Crystal & System & Method & Remark & Quadrupole coupling C_Q of ¹⁷O [MHz] & Field-gradient asymmetry η \\
\hline
a-InGaZnO₄ & O atom (bonded to 1 In, 1 Ga and 1 Zn; to 1 In, 1 Ga and 2 Zn without the defect; 2.58 Å from the defect) at an O vacancy holding one H (charge -1; as H on metal; the missing O was bonded to 3 In and 1 Zn; nearest metals In at 2.1 Å, Zn at 2.3 Å, In at 2.5 Å, In at 2.8 Å and Ga at 3.0 Å) & DFT-r2SCAN & such values missed their lab check; a learned potential made the glass; it may ionize in a larger cell; metals trap two of the electrons, and in HSE06 such forms are almost never as stable as charge +1; includes a lasting rearrangement of the glass & 5.10 & 0.43 \\